{"formula": "In2S2Se", "sg": "Imm2, no. 44", "xc": "M06-SX", "theoretical E_gap [eV]": 1.41}
{"formula": "Cu2RuBr6", "sg": "R-3, no. 148", "xc": "optB88-vdW", "theoretical E_gap [eV]": 0.00}
{"formula": "La6SnPbO4", "sg": "Cmmm, no. 65", "xc": "HSE06", "theoretical E_gap [eV]": 0.00}
{"formula": "zinc-blende beryllium oxide", "xc": "TPSS", "theoretical E_gap [eV]": 7.00, "lab value": "BeO (P63mc): band gap 10.6 eV"}